Simulation summary

## free-standing (101) slab of nonpolar orthorhombic (Pbcn) HfO2 with 3 cation layers, indexed on a 4.9 × 5.7 × 5.2 Å cell, bare
one-shot HSE06 on r2SCAN+rVV10 orbitals and geometries results
remark: not checked against measurements
energy of the uncleaved crystal above the bulk monoclinic phase (space group P21/c): 65.4 meV per cation

## freestanding (001)-oriented tetragonal ZrO2 (P42/nmc) thin film with a thickness of 2 cation layers, indexed on a 3.6 × 3.6 × 5.2 Å cell, with 2 × (O replaced by 2 F) on each face per 26 Å² cell
LDA on r2SCAN+rVV10 geometries results
remark: not checked against measurements
energy of the uncleaved crystal above the bulk monoclinic phase (space group P21/c): 54.7 meV per cation

## a free-standing (101) film of 8 cation layers cut from polar orthorhombic (Pca21) Hf0.5Zr0.5O2, polar axis c, Hf and Zr in alternate planes, with 1 × (O replaced by NH) on each face per 37 Å² cell
PBEsol on r2SCAN+rVV10 geometries results
remark: not checked against measurements
energy of the uncleaved crystal above the bulk monoclinic phase (space group P21/c): 55.2 meV per cation